{"formula": "TiMoP2", "sg": "Imm2, orthorhombic", "case": "As at the P position (next to 4 Mo and 2 Ti), substitution level 1/18", "xc": "r2SCAN", "energy of substitution [eV]": 0.65}
{"formula": "rock-salt AlAs", "sg": "Fm-3m", "case": "Si substituting for Al, 1 in 16", "xc": "PBEsol", "energy of substitution [eV]": 0.76}
{"formula": "B1 indium(III) phosphide", "case": "Si at the P position, substitution level 1/16", "xc": "PBE", "remark": "doubtful: it includes the strain energy of another functional's geometry", "energy of substitution [eV]": 0.98}
{"formula": "ordered Cd0.75Hg0.25Se", "sg": "P3m1, trigonal", "case": "Au at the Cd position (site 1 of 3), substitution level 1/12", "xc": "PET-MAD-S 1.6 (machine-learned potential)", "energy of substitution [eV]": 2.22}
{"formula": "In2GaAsSb2", "sg": "P3m1", "case": "Te substituting for Sb (next to 1 Ga and 3 In), 1 in 8", "xc": "r2SCAN", "remark": "doubtful", "energy of substitution [eV]": -0.07}
{"formula": "Cd3Hg3Se2Te4", "sg": "P1", "case": "Au substituting for Hg (site 1 of 3), 1 in 6", "xc": "PBEsol", "energy of substitution [eV]": 0.61}
{"formula": "wurtzite magnesium telluride", "case": "Sb at the Te position, substitution level 1/18", "xc": "PET-OMat-S (machine-learned potential)", "energy of substitution [eV]": 1.78}
{"formula": "TiCrC2", "sg": "R-3m, rhombohedral", "case": "P at the C position, substitution level 1/14", "xc": "PBE", "remark": "doubtful", "energy of substitution [eV]": 0.11}